{"compound": "am-InGaZnO4", "system": "In atom (bonded to 5 O; 3.46 Å from the defect) at an O vacancy with one H 2.2 Å away (charge -1; as H on metal; the missing O was bonded to 1 In, 1 Ga and 1 Zn; the metals nearest to the vacant site are In at 1.6 Å, Ga at 1.7 Å, Zn at 2.5 Å, Zn at 2.7 Å and Ga at 3.7 Å)", "method": "HSE06 on r2SCAN geometries", "remark": "such values missed their lab check, which had only other elements; a learned potential made the glass; metals trap two of the electrons, and in HSE06 such forms are almost never as stable as charge +1", "nuclear quadrupole interaction constant C_Q(¹¹⁵In) [MHz]": 203}
{"compound": "amorphous multicomponent oxide with In, Ga and Zn cations in a mole ratio of 3:1:1", "system": "In atom (bonded to 6 O; 3.30 Å from the defect) at an O vacancy with one H 2.9 Å away (charge -1; as H on metal; the missing O was bonded to 2 In, 1 Ga and 1 Zn; the metals nearest to the vacant site are Ga at 1.4 Å, In at 2.0 Å, In at 2.2 Å, Zn at 2.4 Å and Ga at 3.2 Å)", "method": "LAK on r2SCAN geometries", "remark": "such values missed their lab check, which had only other elements; a learned potential made the glass; the structure isn't a minimum in HSE06; it may ionize in a larger cell; metals trap two of the electrons, and in HSE06 such forms are almost never as stable as charge +1", "nuclear quadrupole interaction constant C_Q(¹¹⁵In) [MHz]": -187}